Task: estimate the PBEsol on HSE06 geometries result for a Si dangling bond (backed by three C) with added F (charge 0; 0.3 Å into the amorphous SiO2 from the interface; nearest its centre are F at 0.8 Å, Si at 0.8 Å and C at 2.2 Å) in a stack of SiO₂ on a 4H-SiC(11̄00) substrate (remark: atoms' shifts narrowly missed their lab check; one small model of the interface).
Answer: initial-state contribution to the defect-induced Si 2p binding-energy shift of an atom 0.8 Å from the defect's center 0.70 eV, initial-state contribution to the defect-induced C 1s binding-energy shift ΔEB, averaged over 2 atoms at a distance of 2.2 Å from the defect center 0.01 eV, initial-state contribution to the defect-induced C 1s binding-energy shift of an atom 2.3 Å from the defect's center 0.05 eV, initial-state contribution to the defect-induced O 1s binding-energy shift of an atom 2.5 Å from the defect's center 0.03 eV, initial-state contribution to the defect-induced O 1s binding-energy shift of an atom 3.0 Å from the defect's center -0.15 eV and initial-state Si 2p core-electron binding energy shift (ΔCEBE) induced by the defect on one atom lying 3.1 Å from its centre, the lower in value of 2 classes at that radius -0.04 eV